First-principles data

Crystal; System; Method; Remark; ¹⁷O quadrupole coupling constant (C_Q) [MHz]
amorphous InGaZnO4; "O atom (bonded to 3 Ga and 1 Zn; 2.75 Å from the defect) at an O vacancy (charge +2; the missing O was bonded to 1 In, 2 Ga and 1 Zn; nearest metals Ga at 2.3 Å, In at 2.4 Å, Ga at 2.5 Å, Ga at 2.8 Å and Zn at 2.9 Å)"; LAK on r2SCAN geometries; "such values missed their lab check; a learned potential made the glass"; -2.93